DFT-PBE run on CaSO₃ (Pnma, #62) finished: density = 2.782 g/cm³, mean distance to the nearest neighbour = 1.722 Å, lattice constant a = 6.762 Å, lattice constant b = 8.387 Å, lattice constant c = 5.059 Å, mean distance from S to its 3 nearest neighbours = 1.554 Å
MACE-MPA-0 (machine-learned potential) run on PtBi₂ (I4/mmm, #139) (remark: without LO-TO splitting) finished: highest zone-center phonon = 89 cm⁻¹